Calculated properties

Zr5SnSi2 (space group I4/mcm, #140)
functional: PET-OMat-S (machine-learned potential)
G_Hill: 57.87 GPa
VRH-averaged elastic modulus E: 147.3 GPa
elastic stiffness coefficient c11: 217.7 GPa
elastic stiffness coefficient c12: 59.83 GPa
elastic stiffness coefficient c13: 74.79 GPa
elastic stiffness coefficient c33: 136.6 GPa

CdCoO2 (space group P4/mmm, #123)
functional: MACE-MPA-0 (machine-learned potential)
G_Hill: 70.94 GPa
VRH-averaged elastic modulus E: 185.9 GPa
elastic stiffness coefficient c11: 267.8 GPa
elastic stiffness coefficient c12: 98.36 GPa
elastic stiffness coefficient c13: 118.4 GPa
elastic stiffness coefficient c33: 262.3 GPa

Bi2CF2 (space group P-3m1)
functional: rVV10
G_Hill: 29.10 GPa
VRH-averaged elastic modulus E: 77.97 GPa
elastic stiffness coefficient c11: 126.5 GPa
elastic stiffness coefficient c12: 82.47 GPa
elastic stiffness coefficient c13: 58.41 GPa
elastic stiffness coefficient c33: 95.54 GPa

SnO2 (tin dioxide) (space group I-42d, #122)
functional: Hartree-Fock
G_Hill: 11.79 GPa
VRH-averaged elastic modulus E: 28.50 GPa
elastic stiffness coefficient c11: 43.11 GPa
elastic stiffness coefficient c12: -8.61 GPa
elastic stiffness coefficient c13: 11.72 GPa
experiment: SnO2 (P42/mnm): shear modulus = 98 GPa (polycrystal, 293 K), Young's modulus = 263 GPa (298 K)

C7H4Cl2Se (space group P21/m)
functional: r²SCAN+D3(BJ)
G_Hill: 3.28 GPa
VRH-averaged elastic modulus E: 8.98 GPa
ν_H: 0.369

Li2YScS4 (space group P2/m), on the lattice of Li2YScSe4
functional: PBEsol
G_Hill: 19.86 GPa
VRH-averaged elastic modulus E: 48.84 GPa
ν_H: 0.230
v_L (polycrystal): 4.564 km s⁻¹
polycrystalline shear wave velocity: 2.704 km s⁻¹

Be3Zn3Se4Te2 (space group P3m1)
functional: PET-OMAD-S (machine-learned potential)
G_Hill: 31.63 GPa
VRH-averaged elastic modulus E: 81.07 GPa
elastic stiffness coefficient c11: 103.6 GPa
elastic stiffness coefficient c12: 39.00 GPa
elastic stiffness coefficient c13: 35.61 GPa
elastic stiffness coefficient c33: 131.2 GPa

Ta3TiW2C3 (space group P3m1)
functional: MACE-MPA-0 (machine-learned potential)
remark: doubtful: the cell is unstable against strain in DFT
G_Hill: 96.36 GPa
VRH-averaged elastic modulus E: 256.7 GPa
elastic stiffness coefficient c11: 449.8 GPa
elastic stiffness coefficient c12: 161.9 GPa
elastic stiffness coefficient c13: 155.8 GPa
elastic stiffness coefficient c33: 444.8 GPa

Pd5Al (space group Cmmm, #65)
functional: PBEsol
G_Hill: 59.15 GPa
VRH-averaged elastic modulus E: 161.3 GPa
ν_H: 0.363
v_L (polycrystal): 5.048 km s⁻¹
polycrystalline shear wave velocity: 2.340 km s⁻¹
Debye temperature from elastic wave velocities: 323.1 K

Hf4Ga2S (space group C2/m, #12)
functional: PET-OMat-S (machine-learned potential)
G_Hill: 68.13 GPa
VRH-averaged elastic modulus E: 173.3 GPa
ν_H: 0.272
v_L (polycrystal): 4.420 km s⁻¹
polycrystalline shear wave velocity: 2.474 km s⁻¹
Debye temperature from elastic wave velocities: 308.0 K

RuCo2NiRhAl5 (space group Amm2, #38)
functional: MACE-MPA-0 (machine-learned potential)
G_Hill: 104.4 GPa
VRH-averaged elastic modulus E: 264.9 GPa
ν_H: 0.269
v_L (polycrystal): 6.957 km s⁻¹
polycrystalline shear wave velocity: 3.913 km s⁻¹
Debye temperature from elastic wave velocities: 557.8 K

TiCoPtAl (space group I-4m2)
functional: EAM (force field)
remark: doubtful: it relaxed to a cell whose proportions differ from the given one's by over 8%
G_Hill: 52.92 GPa
VRH-averaged elastic modulus E: 144.3 GPa
elastic stiffness coefficient c11: 215.7 GPa
elastic stiffness coefficient c12: 154.6 GPa
elastic stiffness coefficient c13: 156.7 GPa
elastic stiffness coefficient c33: 218.5 GPa